Simulation summary

AM05 predicts that cubic Ti3NbCo8Al4 (space group Pm-3m, No. 221) has a magnetic moment of 0.3 μB/atom.
WC gives a neutral Ni antisite on the Ti site (Ni_{Ti}) in cubic HfTi3Ni4Si4 (space group P-43m, No. 215) (pure-element reservoirs, 24-atom supercell) (remark: doubtful: it includes the strain energy of another functional's geometry) an E_f of 3.8 eV.
r²SCAN predicts that a Hg substitutional on Li (Hg_{Li}) in LiNbO3-type LiUO3 (substitution level 1/8) (remark: doubtful: it includes the strain energy of another functional's geometry) has an energy of substitution of 5.3 eV.
GGA-PBEsol gives orthorhombic NiAgCu12Ge2 (space group Imm2, No. 44) a V/N of 12 A^3/atom.
mBEEF gives orthorhombic PtPdGe2 (space group Pmn21, No. 31) a density of states within about 0.4 eV of the Fermi energy of 0.274 states/eV per atom.
LDA predicts that the (11-20) surface of NaCd4As3 (space group R-3m) (4.4 Å film) (remark: doubtful: it includes the strain energy of another functional's geometry) has a surface energy γ of 0.6 J/m^2.
r²SCAN gives neutral Li at an interstitial site (Li_{i}) in cubic RbMgBO3 (space group P213, No. 198) (supercell size: 24 atoms) a max. displacement of host atoms of 0.357 Å.
BLYP gives a (010)-oriented film of Pt5In (thickness ≈ 12 Å, Ag substituted for the outermost Pt) a density of states within about 0.2 eV of the Fermi energy of 0.529 states/eV per atom.
HSE06+D3 gives monoclinic SrMg2I6 (space group C2/m, No. 12) a computed lowest direct band-gap energy E_dir of 4.401 eV.
r²SCAN gives S substituting for Cl in BaVO3Cl (space group Pnma) (1 in 8) a total magnetic moment per cell of 1 Bohr magnetons.
r2SCAN+SOC predicts that tetragonal La2Sc2Sb2P(100) surface (space group I4/mmm, No. 139) (4.8 Å thick film) has a work function Φ of 2.9 eV.
SG4 predicts that rhombohedral Ag2Cu2In (space group R-3m, No. 166) has a density of states within about 0.2 eV of the Fermi energy of 0.289 states/eV per atom.
LDA predicts that an Ag substitutional on Ni (Ag_{Ni}) (site 4 of 5) in monoclinic PtNi7Ge8 (space group Cm, No. 8) (substitution level 1/14) has a density of states within about 0.4 eV of the Fermi energy of 0.351 states/eV per atom.
PET-MAD-S 1.6 (machine-learned potential) predicts that a Sb substitutional on Bi (Sb_{Bi}) in monoclinic Ti4MoBi (space group C2/m, No. 12) (substitution level 1/6) has an energy of substitution of -0.9 eV.
LDA gives monoclinic Ge2Si3 (space group C2/c, No. 15) a computed lowest direct band-gap energy E_dir of 1.172 eV.
PET-MAD-S 1.6 (machine-learned potential) gives a Sn substitutional on As (Sn_{As}) (site 2 of 2) in monoclinic Ga6P3As2Sb (space group Cm, No. 8) (substitution level 1/6) an energy of substitution of 1.8 eV.